Computed values

Compound; Method; Remark; Electronic reaction energy [eV]; Reaction free energy with each gas at 1 bar (200 °C) [eV]; Reaction free energy with each gas at 1 bar (300 °C) [eV]; Reaction free energy with each gas at 1 bar (400 °C) [eV]
the reaction MoCl5(g) + 5 SiH(CH3)3(g) → Mo(s) + 5 SiCl(CH3)3(g) + 5/2 H2(g); rev-vdW-DF2; this method missed its lab check, putting depositions too far uphill; -4.47; -5.13; -5.25; -5.38